DFT results

We ran OFR2 on a neutral V_O center (next to 2 Sc) in Ba3Sc2ZrO9 [P-3m1, #164] (supercell of 30 atoms) and found that its density of states N(E) averaged over approximately EF ± 0.4 eV is 0.596 states/eV per atom. When U2O2Te [I4/mmm, #139] is calculated with PBEsol (remark: doubtful), the density of states N(E) averaged over approximately EF ± 0.4 eV is 1.833 states/eV per atom and the spin polarization around the Fermi energy is 89.88 %.